{"compound": "orthorhombic Mg7Hf2Ni2", "space_group": "Cmmm, #65", "method": "r2SCAN", "calculated density [g/cm3]": 4.86, "energy above the lowest-energy combination of other phases [meV per atom]": 29, "cohesive energy Ec [eV per atom]": 3.24, "density of states at the Fermi level [per eV per atom]": 0.42}
{"compound": "hexagonal CsNdO2", "space_group": "P6_3/mmc, #194", "observed": "CsNdO2 (β-RbScO2 type, P-6m2): density 6.28 g/cm³ (powder)", "method": "r2SCAN", "calculated density [g/cm3]": 6.34, "energy above the lowest-energy combination of other phases [meV per atom]": -66}